First-principles data

At the transition-state theory on ωB97M-V//r²SCAN+rVV10 level, the reaction OH* + MeSH → SMe* + H2O (MeSH = methanethiol) on amorphous SiO2 surface with an OH density of 4.1 nm⁻² (at a gas pressure of 10 Pa, in a 1.45 nm² simulation cell) (remark: r2SCAN+rVV10 missed its lab check on sticking probabilities; one patch of a glass that a learned potential made; the adsorbed and transition states count from slightly different forms of the surface; the reference surface relaxed to a lower form; the slab has a lower form) shows an Arrhenius parameter E_a for the rate constant from the adsorbed state at 250 °C of 1.91 eV and a decadic logarithm of the rate coefficient in s⁻¹ for reaction out of the adsorbed state at 250 °C of -7.6. According to transition-state theory on rev-vdW-DF2//r²SCAN+rVV10, the reaction Ru(chd)(CO)3 → Ru(chd)(CO)2* + CO (Ru(chd)(CO)3 = tricarbonyl(1,3-cyclohexadiene)ruthenium) on β-Si3N4(0001) with 6.0 OH and 6.0 NH per nm² (1.50 nm² cell, gas at 10 Pa) (remark: this method missed its lab check on sticking probabilities; the slab has a lower form) has an Arrhenius parameter E_a for the rate constant from the adsorbed state at 250 °C of 1.52 eV, a decadic logarithm of the rate coefficient in s⁻¹ for reaction out of the adsorbed state at 250 °C of -1.4, a log10 of the reverse rate constant in s⁻¹ at 250 °C of 10.9 and a log10 of the reactive sticking coefficient at 250 °C of -15.3. At the transition-state theory on optB88-vdW//r²SCAN+rVV10 level, the reaction Ru(tmm)(CO)3 → Ru(tmm)(CO)2* + CO* (Ru(tmm)(CO)3 = tricarbonyl(trimethylenemethane)ruthenium) at a full inhibitor layer of acetylacetone (enol) (bound by Hacac → C5H7O2* + ½ H2; 2.5 per nm²) on bare Ru(0001) surface (at a gas pressure of 10 Pa, in a 1.57 nm² simulation cell) (remark: not checked against measurements; from a constrained structure, not a true saddle; the inhibitors move aside, over an unknown barrier; the top may be a constrained point on the way into the layer; with estimated vibrations) shows an Arrhenius parameter E_a for the rate constant from the adsorbed state at 250 °C of 0.96 eV, a decadic logarithm of the rate coefficient in s⁻¹ for reaction out of the adsorbed state at 250 °C of 3.6, a log10 of the reverse rate constant in s⁻¹ at 250 °C of -11.2 and a log10 of the reactive sticking coefficient at 250 °C of -8.4. According to transition-state theory on optB88-vdW//r²SCAN+rVV10, the reaction Hf(NMe2)4 → C8H23HfN4* + H* (by C-H scission; Hf(NMe2)4 = tetrakis(dimethylamido)hafnium) at a full inhibitor layer of methanethiol (bound by MeSH → CH3S* + ½ H2; 6.1 per nm²) on bare Cu(111) surface (at a gas pressure of 10 Pa, in a 1.48 nm² simulation cell) (remark: not checked against measurements; an unconfirmed saddle; the inhibitors move aside, over an unknown barrier; with estimated vibrations) has an Arrhenius parameter E_a for the rate constant from the adsorbed state at 250 °C of 1.90 eV, a decadic logarithm of the rate coefficient in s⁻¹ for reaction out of the adsorbed state at 250 °C of -8.4 and a log10 of the reactive sticking coefficient at 250 °C of -20.1.